KNaTiF6 (space group F-43m), Cs substituting for K, 1 in 4 by PET-OMat-S (machine-learned potential) -> substitution energy 0.1 eV
Hf2NbTi5Si8 (space group Pmm2), substitutional Na impurity at the Hf site (site 1 of 2), site fraction 1/4 by r2SCAN meta-GGA -> substitution energy 2.2 eV
CuTi2S4 (space group I41/amd), substitutional Zn impurity at the Cu site, site fraction 1/4 by DFT (PBE) -> substitution energy -0.3 eV
trigonal Te (space group P3121), substitutional I, site fraction 1/27 by r2SCAN+D3(BJ) (remark: doubtful: it includes the strain energy of another functional's geometry) -> substitution energy 0.2 eV
WMoSeTe3 (space group P3m1), Sb substituting for Se, 1 in 4 by rev-vdW-DF2 (remark: doubtful) -> substitution energy 1.6 eV
CoCuGa3 (space group P3m1), substitutional Ir impurity at the Co site, site fraction 1/6 by PET-OMat-S (machine-learned potential) -> substitution energy -0.4 eV
kesterite Cu2ZnSnSe4 (space group I-4), substitutional Al impurity at the Sn site, site fraction 1/4 by DFT (PBEsol) -> substitution energy -1.1 eV
HfZr2TiO8 (space group I-4), substitutional La impurity at the Zr site (4-fold site), site fraction 1/8 by PET-OMat-S (machine-learned potential) -> substitution energy 1.8 eV
Sn3S2Se4 (space group P3m1), substitutional Bi impurity at the Sn site (site 2 of 3), site fraction 1/12 by DFT-LDA (remark: doubtful: it includes the strain energy of another functional's geometry) -> substitution energy 1.0 eV
GeSi2N4 (space group R3m), substitutional O impurity at the N site (site 3 of 4), site fraction 1/16 by DFT (PBE) -> substitution energy -0.5 eV
In5AlSb6 (space group P1), substitutional Cd impurity at the In site (site 1 of 5), site fraction 1/10 by MACE-MPA-0 (machine-learned potential) -> substitution energy 0.1 eV
YNbO4 (space group P2/c), substitutional Ti impurity at the Nb site, site fraction 1/4 by RPBE (remark: doubtful: it includes the strain energy of another functional's geometry) -> substitution energy 1.5 eV
TiSi4C5 (space group R3m), substitutional Sb impurity at the Si site (site 2 of 4), site fraction 1/16 by DFT (PBEsol) -> substitution energy 3.3 eV
NbMoSSe3 (space group P3m1), substitutional As impurity at the S site, site fraction 1/4 by DFT (PBE) (remark: doubtful: it includes the strain energy of another functional's geometry) -> substitution energy 2.0 eV
Ti8Si7Ge (space group P2/m), Ga substituting for Si (site 5 of 5), 1 in 14 by r2SCAN+D3(BJ) (remark: doubtful: it includes the strain energy of another functional's geometry) -> substitution energy 0.1 eV
HfTiSe4 (space group Pc), Sb substituting for Se (site 3 of 4), 1 in 16 by DFT (PBEsol) -> substitution energy 1.7 eV